When an added S atom (bonded to 2 Zn at 2.24 to 2.26 Å, 1 Al at 2.29 Å and 1 Ga at 2.31 Å; 0.1 Å into the amorphous Al2O3 from the interface) at an O vacancy with added S (charge 0; 0.1 Å into the amorphous Al2O3 from the interface) in a stack of amorphous InGaZn₄O₇ capped with amorphous Al₂O₃ is calculated with HSE06 (remark: one small model of the interface; includes a wider rearrangement of the stack), the q_IAO(S) in the ground state is -0.65 e.